First-principles data

tristrontium tungstate (0 0 1) (#14)
functional: r²SCAN
remark: from the mean of two faces 0.8 eV apart; about 0.9 eV more on a face of like energy
electron affinity (semilocal DFT): 1.57 eV
E_vac − E_VBM (semilocal DFT): 5.13 eV